formula; symmetry; case; method; remark; result
elementary step H2* → 2H* on the Ru(10-15) surface; -; -; optB88-vdW//rev-vdW-DF2; "the same calculation in rev-vdW-DF2 missed its lab check; it probably has a faster way to split"; "activation barrier from the adsorbed reactant 0.12 eV; energy of the transition state relative to the gas-phase reactant -0.42 eV"
amorphous SiO2 with 4.1 OH/nm²; -; "(1-ethyl-1,4-cyclohexadiene)(ethylbenzene)ruthenium adsorbed on a full inhibitor layer of bis(dimethylamino)dimethylsilane (bound by SiMe2(NMe2)2 + H* → SiC4H12N* + C2H7N; 2.1 per nm²), 1.45 nm² cell"; optB88-vdW//r2SCAN+rVV10; "not checked against measurements; one patch of a glass that a learned potential made; the slab has a lower form"; molecular adsorption energy (negative if bound) -1.21 eV
CHCO* dissociation to CHC* + O* on CH3C/Rh(111) with 6.0 CH3C species/nm²; -; 1.01 nm² cell; rev-vdW-DF2; not checked against measurements; reaction energy (each species adsorbed separately) 0.93 eV
monoclinic HfO2; -; N-Mg pair (N_O–Mg_Hf), charge +2, at a 3-fold site of O, C1 symmetry; RPBE at r2SCAN's lattice; -; bond length N-O (the shortest at the defect) 1.326 Å
amorphous Si3N4 surface with 4.3 NH2 and 4.3 NH groups per nm²; -; "C atom (in C4H8O; bonded to H, O and C, and to N of the surface) of reacted butanal (inserted into a surface Si-N bond), coverage 0.86 per nm²"; r2SCAN+rVV10; "one small patch, and a learned potential made the glass; the surface is metastable, as it has a lower form; other products may be lower"; "bond length C-H 1.10 Å; bond length C-O 1.44 Å; bond length C-C 1.52 Å; bond length C-N (to the surface) 1.43 Å; height above the adsorbate-free surface's top heavy atom 0.3 Å"
short-circuited SrMoO3(001)/wurtzite AlN(0001)/SrMoO3(001) capacitor with MoO2-terminated electrodes; -; 8 cation planes thick, cubic perovskite SrMoO3 strained to fit the film, single domain; r2SCAN+rVV10; "the same calculation in HSE06 missed its lab check; an electrode reconstructed; an interface reacted; sensitive to spin"; "electron barrier (interface that the polarization points away from) 3.59 eV; electron barrier (interface that the polarization points toward) 2.25 eV; hole barrier (interface that the polarization points away from) 1.30 eV; hole barrier (interface that the polarization points toward) 2.64 eV"
reaction Ir(MeCp)(cod)* → Ir(cod)* + (MeCp)* on Ir(211); -; cod: 1,5-cyclooctadiene; rev-vdW-DF2; -; "Ir-C distance in the transition state (breaking bond) 2.56 Å; magnitude of the transition state's imaginary frequency (rigid slab) 69 cm-1; net Bader charge on the adsorbate in the transition state -0.18 e; zero-point correction to the forward barrier -0.05 eV"
SiO2-on-silicon system with (111) substrate orientation; -; "O atom (bonded to 2 Si at 1.61 to 1.65 Å with an angle of 152°; 4.2 Å from the defect's centre; 0.9 Å into the amorphous SiO2 from the interface) at interstitial H (charge -1; 0.6 Å into the amorphous SiO2 from the interface) in a stack"; PBEsol ΔSCF on HSE06 geometries; "atoms' shifts narrowly missed their lab check; one small model of the interface; a lower structure may be missing"; "core-level O 1s binding-energy shift (relative to the same atom without the defect) -0.33 eV; initial-state part of the O 1s shift (relative to the same atom without the defect) -0.33 eV; final-state (screening) part of the O 1s shift (relative to the same atom without the defect) 0.00 eV"
YNi4B; P6/mmm, No. 191; -; TASK; not checked against measurements; "product ρλ of resistivity and mean free path (constant mean free path, along a) 25.1 ×10⁻¹⁶ Ω m²; product ρλ of resistivity and mean free path (constant mean free path, along c) 9.26 ×10⁻¹⁶ Ω m²; product ρλ of resistivity and mean free path (constant mean free path, averaged over directions) 16.0 ×10⁻¹⁶ Ω m²"
Ir(acac)(CO) adsorbed on Si-terminated IrSi(011) (axes b < a < c); -; acac: acetylacetonate; RPBE//rev-vdW-DF2; the same calculation in rev-vdW-DF2 missed its lab check; formation energy (against Ir(s), CH4(g), H2O(g) and H2(g)) 7.32 eV
aqueous oxidation of the Si-H bond of SiH-H on an edge of a ten-atom cage cut from silicon and capped with H, as on a (100) face (a cluster model of silicon) by H2O2; -; 3 further explicit waters, etchant at 1 mol/L, multistep oxidation; ωB97M-V/SMD//B3LYP-D4; this method missed its lab check; "electronic energy of the reactant complex relative to the separated reactants -23.9 kJ/mol; electronic energy of the first transition state relative to the separated reactants (Si-O forms and 2 H transfers) 53.9 kJ/mol; electronic energy of the intermediate relative to the separated reactants (adduct) 49.4 kJ/mol; electronic energy of the second transition state relative to the separated reactants (H-O forms, Si-H breaks and O-O breaks) 89.6 kJ/mol; electronic energy of the product complex relative to the separated reactants -450.0 kJ/mol"
WF6···H pre-reaction complex for gas-phase abstraction leading to WF5 + HF; -; doublet; PBE0-D3(BJ)//ωB97X-D3(BJ); "not checked against measurements; strong spin-orbit coupling is left out"; enthalpy at 298 K relative to the separated reactants 0.0 kJ/mol
gaseous NFCl2; -; name: dichlorofluoroamine; r2SCAN-D4//ωB97X-D3(BJ); "not checked against measurements; not a one-electron transition, so may not be a spectrum's first strong band"; anion vertical detachment energy (the anion is in loosely held pieces) 3.67 eV
monoclinic HfO2(010) slab contacted on both sides by TiN(001); -; "added O atom (bonded to 3 Hf at 2.10 to 2.20 Å and 1 Ti at 2.16 Å; 2.1 Å into the monoclinic HfO2(010) from the electrode's outer plane) at interstitial O (2.1 Å into the monoclinic HfO2(010) from the electrode's outer plane) in a stack"; r2SCAN ΔSCF; "atoms' shifts narrowly missed their lab check; one small model of the interface; the stack has a lower, rebuilt form; includes a wider rearrangement of the stack; atoms move off their sites; the oxide's binding energies are probably too high"; core-level O 1s binding energy (from the Fermi level, calibrated to one measured line) 531.54 eV
Br atom transfer from adsorbed SiBr4 to the Si-terminated (112) surface of tetragonal WSi2, leaving SiBr3*; -; -; RPBE//rev-vdW-DF2; not checked against measurements; reaction energy (each species adsorbed separately) -1.59 eV
the aqueous oxidation of the Si-Si bond of Si(SiH3)F2-SiH3 (a cluster model of silicon) by HO2⁻; -; 3 further explicit waters, etchant at 1 mol/L, multistep oxidation; ωB97M-V/C-PCM//B3LYP-D4; "this method missed its lab check; the change with temperature is unreliable"; log10 of the Eyring rate per bond in s⁻¹ (80 °C, 1 mol/L of etchant) 8.2